Calculated properties

* rhombohedral Sc<sub>2</sub>PbP (R-3m): DFT-r2SCAN G 41 GPa, Young's modulus of elasticity 104 GPa
* Hg2GeSe4 (I-4): r2SCAN+rVV10 G 18 GPa, Young's modulus of elasticity 47 GPa
* orthorhombic Ti<sub>2</sub>Pd<sub>2</sub>Au (Cmcm): DFT-PBEsol G 59 GPa, Young's modulus of elasticity 160 GPa
* tetragonal LaBiSb (P4/nmm): r2SCAN+rVV10 G 19 GPa, Young's modulus of elasticity 51 GPa
* orthorhombic zinc tellurite (ZnTeO<sub>3</sub>) (Pbca): DFT-r2SCAN G 28 GPa, Young's modulus of elasticity 72 GPa
* orthorhombic TiCl<sub>2</sub>F (Immm): r2SCAN+U+rVV10 G 23 GPa, Young's modulus of elasticity 56 GPa
* Mg2CoAl8 (P4/mmm): DFT-r2SCAN G 55 GPa, Young's modulus of elasticity 137 GPa
* tetragonal Ag<sub>2</sub>MnGeS<sub>4</sub> (I-4): DFT-r2SCAN G 16 GPa, Young's modulus of elasticity 43 GPa
* orthorhombic holmium scandate (HoScO<sub>3</sub>) (Pnma): r2SCAN+rVV10 G 92 GPa, Young's modulus of elasticity 237 GPa
* monoclinic Al<sub>2</sub>V<sub>2</sub>O<sub>7</sub> (C2/c): r2SCAN+U G 56 GPa, Young's modulus of elasticity 148 GPa
* orthorhombic Mg<sub>6</sub>Rh<sub>5</sub>Au (Cmmm): DFT-r2SCAN G 61 GPa, Young's modulus of elasticity 157 GPa
* monoclinic Ag<sub>2</sub>HgGeSeS<sub>3</sub> (Cm): r2SCAN+rVV10 G 14 GPa, Young's modulus of elasticity 39 GPa
* rhombohedral Ga<sub>3</sub>O<sub>3</sub>N (R-3m): DFT-PBEsol G 101 GPa, Young's modulus of elasticity 260 GPa
* Zn3In2Se6 (R3): DFT-r2SCAN G 22 GPa, Young's modulus of elasticity 57 GPa
* trigonal Li<sub>2</sub>TiN<sub>2</sub> (P-3m1): DFT-r2SCAN G 127 GPa, Young's modulus of elasticity 291 GPa
* orthorhombic Ca<sub>3</sub>Ga<sub>2</sub>Sn<sub>2</sub> (Immm): DFT-r2SCAN G 30 GPa, Young's modulus of elasticity 74 GPa